First-principles data

compound & system & theory & remark & core-level Ir 4f7/2 binding energy (from the Fermi level, calibrated to one measured line) [eV] & core-level Ir 4f7/2 binding-energy shift (relative to the substrate's own line) [eV] \\
\hline
bare Ir(111) & surface Ir atom (bonded to 9 Ir, and to N of the adsorbate; 0.1 Å above the adsorbate-free surface's top heavy atom; one of 2 alike) beside the adsorbed product of the step NH3 → NH2* + H* (NH3 dissociates at a bond to H), coverage 0.98 per nm² & PBEsol ΔSCF on r²SCAN+rVV10 geometries & the product may have lower forms & 60.63 & -0.18 \\